Crystal & Space group & Case & Theory & Remark & Formation energy [eV] \\
\hline
WSiC2 & R3m & neutral C-on-Si antisite, 28-atom cell, from the pure elements & PET-OMAD-S (machine-learned potential) & - & 2.86 \\
ordered In0.5Al0.5P & #115 & P_{Al}⁰ center, 32-atom cell, from the pure elements & DFT (PBEsol) & - & 2.94 \\
ordered Ge0.5Si0.5O2 & #4 & V_{O}⁰ center (site 3 of 4), 24-atom cell, from the pure elements & MACE-MPA-0+D3(BJ) (machine-learned potential) & - & 4.51 \\
ordered Zr0.25Ti0.75Si2 & #38 & Ti_{Si}⁰ center (next to 4 Si, 2 Ti and 2 Zr), 36-atom cell, from the pure elements & AM05 & doubtful: it includes the strain energy of another functional's geometry & 1.44 \\